Computed values

## Si vacancy with added 2 H near the interface of SiO2 on the polar faces of 4H-SiC, in the 4H-SiC, 0.7 Å away from interface 1 with SiO₂, Si face (0001)
r2SCAN meta-GGA results
remark: one site in one model; this method missed its lab check
length of the C-H bond, charge -1: 1.094 Å
harmonic C-H stretch wavenumber, charge state -1: 3046 cm-1
anharmonic carbon-hydrogen stretching wavenumber, charge -1: 2919 cm-1
harmonic C–deuterium stretch wavenumber, q = -1: 2236 cm-1
anharmonic stretch wavenumber of the C-D bond, charge -1: 2168 cm-1